First-principles data

According to RPBE//rev-vdW-DF2, an adlayer of COD on Ru(0001) (1.59 nm² cell, cod: 1,5-cyclooctadiene) (remark: not checked against measurements; a forced packing, past saturation) has a ΔE_ads per adsorbate (mean, 3.8 nm^-2, negative = exothermic) of 1.02 eV and a ΔE_ads per adsorbate (mean, 4.4 nm^-2, negative = exothermic) of 2.15 eV.